Calculated properties

8-formula-unit perovskite SrHfO$_{3}$ cell containing 2 K substituted for Sr and 1 vacant O site, unstressed, most stable arrangement identified, Pm space group by r2SCAN+rVV10 (remark: not checked against measurements) -> largest displacement of O from its ideal site 0.43 Å
SrTiO$_{3}$ (perovskite, 8 f.u. cell, 4 Ca in place of Sr), one SQS realization, (111) film biaxially strained by +2%, symmetry P1 by r2SCAN+rVV10 (remark: not checked against measurements) -> largest displacement of O from its ideal site 0.41 Å
perovskite SrTiO3 with 6 Pb for Sr in 8 formula units, one quasi-random cell, stress-free, space group P4mm by r2SCAN+rVV10 (remark: not checked against measurements) -> largest displacement of O from its ideal site 0.06 Å
perovskite KTaO3 with 2 Na for K in 8 formula units, one quasi-random cell, stress-free, space group P4/mmm by r2SCAN+rVV10 (remark: not checked against measurements; its symmetry isn't settled) -> largest displacement of O from its ideal site 0.03 Å
(La + V)-doped rutile TiO$_{2}$ (16-f.u. cell, Ti sites substituted with 1 La and 1 V), space group P1, fully optimized lattice, most stable atomic arrangement found by r2SCAN+rVV10 (remark: not checked against measurements; the rutile cell is partly reconstructed; the rutile cell can't hold a distortion that may lower it) -> largest displacement of O from its ideal site 0.54 Å